DFT results

Si (silicon), Fe_i, charge +1, spin 3/2, about C3v symmetry, nucleus: Fe with 10 Si at 2.42 to 2.80 Å, part of the defect and with the most spin / DD-PBE0 on HSE06 geometries (remark: transition-metal guests' couplings missed their lab check; the orbital term is left out, and may be large) / ⁵⁷Fe Fermi contact coupling -12.9 MHz / anisotropic ⁵⁷Fe hyperfine coupling constant b (A∥ = a + 2b) 2.18 MHz
α-Al2O3 [R-3c], interstitial Fe, charge 0, spin 1, about S6 symmetry, nucleus: Fe with 2 Al at 2.13 Å and 6 O at 2.13 Å, part of the defect and with the most spin / DFT-HSE06 (remark: transition-metal guests' couplings missed their lab check; the orbital term is left out, and may be large) / ⁵⁷Fe Fermi contact coupling -31.9 MHz / anisotropic ⁵⁷Fe hyperfine coupling constant b (A∥ = a + 2b) -3.80 MHz
4H-silicon carbide, Fe_Si, 4H polytype, charge +2, spin 1, on the hexagonal site of Si, about C3v symmetry, nucleus: Fe with 4 C at 1.91 Å, part of the defect and with the most spin / DFT-HSE06 (remark: transition-metal guests' couplings missed their lab check; may be spin-contaminated; the orbital term is left out, and may be large) / ⁵⁷Fe Fermi contact coupling -7.54 MHz / anisotropic ⁵⁷Fe hyperfine coupling constant b (A∥ = a + 2b) -0.01 MHz
GaN (gallium nitride), Fe_Ga-V_N pair, charge +3, spin 5/2, about C3v symmetry, nucleus: Fe with 4 N at 1.90 to 2.33 Å and 3 Ga at 2.71 Å, part of the defect and with the most spin / PBEsol on HSE06 geometries (remark: transition-metal guests' couplings missed their lab check; the orbital term is left out, and may be large) / ⁵⁷Fe Fermi contact coupling 0.29 MHz / anisotropic ⁵⁷Fe hyperfine coupling constant b (A∥ = a + 2b) -0.34 MHz
rutile titanium dioxide [P42/mnm], Fe_Ti, charge 0, spin 2, about D2h symmetry, nucleus: Fe with 6 O at 1.87 to 2.06 Å, part of the defect and with the most spin / DFT-HSE06 (remark: transition-metal guests' couplings missed their lab check; the orbital term is left out, and may be large) / ⁵⁷Fe Fermi contact coupling -14.7 MHz / anisotropic ⁵⁷Fe hyperfine coupling constant b (A∥ = a + 2b) 3.39 MHz
monoclinic zirconia [P21/c], Fe_Zr, charge +1, spin 5/2, about C1 symmetry, nucleus: Fe with 6 O at 1.80 to 2.22 Å, part of the defect and with the most spin / r2SCAN on HSE06 geometries (remark: transition-metal guests' couplings missed their lab check; the orbital term is left out, and may be large) / ⁵⁷Fe Fermi contact coupling -8.34 MHz / anisotropic ⁵⁷Fe hyperfine coupling constant b (A∥ = a + 2b) 2.66 MHz
m-hafnium oxide, Fe_Hf, charge -1, spin 5/2, about C1 symmetry, nucleus: Fe with 6 O at 1.96 to 2.30 Å, part of the defect and with the most spin / DD-PBE0 on HSE06 geometries (remark: transition-metal guests' couplings missed their lab check; the orbital term is left out, and may be large) / ⁵⁷Fe Fermi contact coupling -20.9 MHz / anisotropic ⁵⁷Fe hyperfine coupling constant b (A∥ = a + 2b) 0.10 MHz